Simulation summary

| compound | symmetry | system | functional | remark | result |
|---|---|---|---|---|---|
| monoclinic ZrO2 | - | F–N defect pair (F_{O}–N_{O}), net charge 0, at one O lattice position having 3 Zr atoms 2.05 to 2.16 Å away and another having 4 Zr atoms 2.15 to 2.27 Å away | DFT-r2SCAN | - | net atomic charge from Bader analysis for one O atom 4.8 Å from the center of the defect -1.31 e; net atomic charge from Bader analysis for one O atom 5.1 Å from the center of the defect -1.35 e; net atomic charge from Bader analysis for one O atom 5.2 Å from the center of the defect -1.36 e |
| wurtzite ZnO | P63mc | Au on Zn's site, charge +1, atom: O with 3 Zn at 2.00 to 2.08 Å and 1 Au at 2.06 Å, 2.1 Å from the defect | DFT-r2SCAN | - | ground-state partial charge on oxygen from Bader analysis -1.10 e; change in O Bader charge relative to the perfect crystal 0.17 e |
| ordered Hf0.5Zr0.5O2 | Pc, #7 | Al–vacancy defect pair (Al_{Hf}–Va_{O}), polar orthorhombic, layer-by-layer Hf/Zr ordering on (001), defect charge +1, O site (nearest neighbors: 2 Hf at 2.04–2.13 Å, 1 Zr at 2.17 Å) | DFT-r2SCAN | - | net atomic charge from Bader analysis for one O atom 3.7 Å from the center of the defect -1.33 e; net atomic charge from Bader analysis for one Zr atom 3.9 Å from the center of the defect 2.67 e; net atomic charge from Bader analysis for one O atom 5.0 Å from the center of the defect -1.33 e; net atomic charge from Bader analysis for one O atom 5.1 Å from the center of the defect -1.32 e; net atomic charge from Bader analysis for one Zr atom 5.6 Å from the center of the defect 2.67 e |
| α-cristobalite SiO2(101) with 4.9 single silanols per nm² | - | surface O atom (bonded to Si, and to Ru of the adsorbate; 0.5 Å below the adsorbate-free surface's top heavy atom) beside the adsorbed product of the step O-Ru(C5H5)(CO)2* + H2O → O-Ru(OH)(CO)2* + CpH (earlier: RuCpEt(CO)2 binds at O-H and loses Et as C2H6), coverage 0.61 per nm² | r²SCAN on r²SCAN+rVV10 geometries | the product may have lower forms | initial-state Bader charge of O (no core hole) -1.41 e; Bader charge on core-ionised O, counting the hole's positive charge -0.83 e |